Calculated properties

We ran HSE on an iridium substitutional on titanium (Ir_Ti) in tetragonal perovskite lead titanate (remark: spin-orbit coupling matters here, and is left out; less sure for a partly filled d or f shell; a charge may not be stable; a lower state may be missing; the host's gap is unsure) and found that its transition level above valence band (-1/-3) is 2.94 eV and its transition level below conduction band (-1/-3) is 0.18 eV.
When interstitial P in ZrSiO4 (space group I41/amd) is calculated with DD-RSH-CAM (remark: a lower state may be missing; this method missed its lab check), the transition level above valence band (+3/-1) is 5.10 eV, the transition level below conduction band (+3/-1) is 2.90 eV, the transition level above valence band (-1/-3) is 6.32 eV and the transition level below conduction band (-1/-3) is 1.68 eV.
We ran r²SCAN on Cu on Y's site in cubic Y2O3 (space group Ia-3) (on the Y site with 6 O neighbours at a mean 2.28 Å, net spin 1 μB at charge +1 and 2 μB at charge 0, in a metastable form at charge +1) (remark: may be a broken-symmetry spin state; the host itself traps this carrier about as well; this method missed its lab check) and found that its transition level above valence band (+1/0) is 0.22 eV and its transition level below conduction band (+1/0) is 4.46 eV.
We ran rev-vdW-DF2 on CO on S's site in free-standing monolayer 1T-SnS2 (remark: such values missed their lab check) and found that its transition level above valence band (+1/0) is 0.63 eV, its transition level below conduction band (+1/0) is 0.85 eV, its transition level relative to the vacuum level (+1/0) is -6.31 eV, its transition level above valence band (0/-1) is 1.76 eV, its transition level below conduction band (0/-1) is -0.27 eV and its transition level relative to the vacuum level (0/-1) is -5.19 eV.
When an additional gold atom in the amorphous Si₃N₄ matrix (mean over cells' lowest sites) is calculated with DD-PBE0 on r²SCAN geometries (remark: not checked against measurements; a learned potential made the glass; charge or spin leaves the guest in some cells; the guest binds to a flaw of the glass in some cells), the transition level above valence band (+3/+2) is 0.32 eV.
We ran r²SCAN on the nitrogen–nitrogen complex (N_C–Nᵢ) in 4H-silicon carbide (on the quasi-cubic site of C, net spin 0 μB at charge +2 and 1 μB at charge +1) (remark: the pair isn't bound at some charges; this method missed its lab check) and found that its transition level above valence band (+2/+1) is 0.08 eV and its transition level below conduction band (+2/+1) is 2.53 eV.
We ran r²SCAN on the arsenic–silicon complex (As_Si–Siᵢ) in c-silicon (net spin 0 μB at charge +1 and 1 μB at charge 0) (remark: it has rearranged away from the named sites; this method missed its lab check) and found that its transition level above valence band (+1/0) is 0.13 eV and its transition level below conduction band (+1/0) is 0.65 eV.
We ran r²SCAN on the boron vacancy (V_B) in h-boron nitride (net spin 2 μB at charge -1 and 1 μB at charge -2) (remark: this method missed its lab check) and found that its transition level above valence band (-1/-2) is 3.41 eV and its transition level below conduction band (-1/-2) is 1.38 eV.